Computed values

The 119Sn Mössbauer spectrum of BaNiSn in Pnma was studied in r2SCAN meta-GGA, where its isomer shift (IS) at the Sn site relative to CaSnO3 or SnO2 equals 1.92 mm/s, its Sn quadrupole splitting equals 1.34 mm/s, its Vzz(Sn) equals -14.1 ×10²¹ V/m² and its EFG asymmetry parameter η at the Sn site equals 0.96.

The 119Sn Mössbauer effect in SnZn5Ag7 in Imm2, no. 44 was studied in r2SCAN meta-GGA, where its isomer shift (IS) at the Sn site relative to CaSnO3 or SnO2 equals 2.83 mm/s, its Sn quadrupole splitting equals -0.40 mm/s, its Vzz(Sn) equals 4.61 ×10²¹ V/m² and its EFG asymmetry parameter η at the Sn site equals 0.52.